Computed values

1. aqueous equilibrium HBr ⇌ Br⁻ + H⁺: PBE0-D3(BJ)/SMD//B3LYP-D4 with no outer waters and a literature proton hydration energy (remark: the same calculation in ωB97M-V/SMD missed its lab check; the method's mean absolute error on like measurements is 3.8 log units) acid dissociation constant (pKa) at 25 °C -3.6
2. reaction [Sb(C₆H₄O₂)(OH)(H₂O)](aq) ⇌ [Sb(C₆H₄O₂)(OH)₂]⁻(aq) + H⁺(aq), ligand, in any protonation state: catecholate: PBE0-D3(BJ)/SMD//B3LYP-D4 with no outer waters and a literature proton hydration energy (remark: the same calculation in ωB97M-V/SMD missed its lab check; the method's mean absolute error on like measurements is 4.1 log units) acid dissociation constant (pKa) at 25 °C 8.9
3. reaction [Ti(H₃SiO₄)(OH)(H₂O)₄]²⁺ ⇌ [Ti(H₃SiO₄)(OH)₂(H₂O)₃]⁺ + H⁺ in aqueous solution, ligand, in any protonation state: silicate: r²SCAN-D4/SMD//B3LYP-D4 with no outer waters and a literature proton hydration energy (remark: the same calculation in ωB97M-V/SMD missed its lab check; the method's mean absolute error on like measurements is 4.0 log units) acid dissociation constant (pKa) at 25 °C -6.6
4. the aqueous equilibrium [MoO2Cl(OH)(H2O)2] ⇌ [MoO3Cl]⁻ + 2 H2O + H⁺: PBE0-D3(BJ)/SMD//B3LYP-D4 with no outer waters and a literature proton hydration energy (remark: the same calculation in ωB97M-V/SMD missed its lab check; the method's mean absolute error on like measurements is 4.1 log units) acid dissociation constant (pKa) at 25 °C -4.1
5. reaction [Pd(C₃H₄N₂)(H₂O)₃]²⁺ ⇌ [Pd(C₃H₄N₂)(OH)(H₂O)₂]⁺ + H⁺ in aqueous solution, ligand, in any protonation state: pyrazole: ωB97M-V/SMD//B3LYP-D4 with 12 explicit outer waters plus a DLPNO-CCSD(T) correction found without them (remark: the same calculation in ωB97M-V/SMD missed its lab check; the method's mean absolute error on like measurements is 1.9 log units) acid dissociation constant (pKa) at 25 °C 1.4
6. reaction [PtCl₃(OH)(H₂O)₂](aq) ⇌ [PtCl₃(OH)₂(H₂O)]⁻(aq) + H⁺(aq): ωB97M-V/C-PCM//B3LYP-D4 with no outer waters and a literature proton hydration energy (remark: the same calculation in ωB97M-V/SMD missed its lab check; a species may have a lower form) acid dissociation constant (pKa) at 25 °C -2.3
7. aqueous equilibrium [PO3(OH)]²⁻ ⇌ [PO4]³⁻ + H⁺: r²SCAN-D4/SMD//B3LYP-D4 with no outer waters and a literature proton hydration energy (remark: the same calculation in ωB97M-V/SMD missed its lab check; the method's mean absolute error on like measurements is 4.0 log units) acid dissociation constant (pKa) at 25 °C 23.1
8. the aqueous equilibrium [Si(C2O4)2(H2O)2] ⇌ [Si(C2O4)2(OH)(H2O)]⁻ + H⁺, ligand, in any protonation state: oxalate: PBE0-D3(BJ)/SMD//B3LYP-D4 with no outer waters and a literature proton hydration energy (remark: the same calculation in ωB97M-V/SMD missed its lab check; the method's mean absolute error on like measurements is 4.1 log units) acid dissociation constant (pKa) at 25 °C -8.2
9. reaction [WO₂(H₂PO₄)(OH)(H₂O)₂](aq) ⇌ [WO₂(HPO₄)(OH)(H₂O)₂]⁻(aq) + H⁺(aq), ligand, in any protonation state: phosphate: ωB97M-V/C-PCM//B3LYP-D4 with no outer waters and a literature proton hydration energy (remark: the same calculation in ωB97M-V/SMD missed its lab check) acid dissociation constant (pKa) at 25 °C -2.0
10. aqueous protolysis reaction [Ru(C₂H₇NO)(H₂O)₄]³⁺ ⇄ [Ru(C₂H₆NO)(H₂O)₄]²⁺ + H⁺, ligand, in any protonation state: ethanolamine: LC-ωPBE-D3(BJ)/SMD//B3LYP-D4 with no outer waters and a literature proton hydration energy (remark: the same calculation in ωB97M-V/SMD missed its lab check; the method's mean absolute error on like measurements is 4.1 log units) acid dissociation constant (pKa) at 25 °C -3.7
11. the aqueous equilibrium [Fe(OH)2(H2O)3] ⇌ [Fe(OH)3(H2O)]⁻ + H2O + H⁺: PBE0-D3(BJ)/SMD//B3LYP-D4 with no outer waters and a literature proton hydration energy (remark: the same calculation in ωB97M-V/SMD missed its lab check; the method's mean absolute error on like measurements is 4.1 log units) acid dissociation constant (pKa) at 25 °C 14.7
12. acid dissociation [Ni(NO₃)(H₂O)₅]⁺ ⇌ [Ni(NO₃)(OH)(H₂O)₄] + H⁺ in water, ligand, in any protonation state: nitrate: ωB97M-V/SMD//B3LYP-D4 with 12 explicit outer waters (remark: this method missed its lab check; the method's mean absolute error on like measurements is 1.6 log units) acid dissociation constant (pKa) at 25 °C 8.4, standard Gibbs free energy of reaction at 25 °C 48.0 kJ/mol
13. acid dissociation [RuF₂(H₂O)₄]⁺ ⇌ [RuF₂(OH)(H₂O)₃] + H⁺ in water: PBE0-D3(BJ)/SMD//B3LYP-D4 with 12 explicit outer waters (remark: the same calculation in ωB97M-V/SMD missed its lab check; the method's mean absolute error on like measurements is 2.2 log units) acid dissociation constant (pKa) at 25 °C 3.4
14. acid dissociation [Zr(OH)₃(H₂O)₃]⁺ ⇌ [Zr(OH)₄(H₂O)₂] + H⁺ in water: ωB97M-V/C-PCM//B3LYP-D4 with no outer waters and a literature proton hydration energy (remark: the same calculation in ωB97M-V/SMD missed its lab check) acid dissociation constant (pKa) at 25 °C 0.2
15. ionization equilibrium Ti(H₃SiO₄)(OH)₃(H₂O)₂ ⇄ H⁺ + TiO(H₃SiO₄)(OH)₂⁻ + 2 H₂O in aqueous medium, ligand, in any protonation state: silicate: PBE0-D3(BJ)/SMD//B3LYP-D4 with 12 explicit outer waters (remark: the same calculation in ωB97M-V/SMD missed its lab check; the method's mean absolute error on like measurements is 2.2 log units) acid dissociation constant (pKa) at 25 °C 1.3
16. the aqueous equilibrium [VOCl2(H2O)3]⁺ ⇌ [VOCl2(OH)(H2O)2] + H⁺: PBE0-D3(BJ)/SMD//B3LYP-D4 with no outer waters and a literature proton hydration energy (remark: the same calculation in ωB97M-V/SMD missed its lab check; the method's mean absolute error on like measurements is 4.1 log units) acid dissociation constant (pKa) at 25 °C -11.1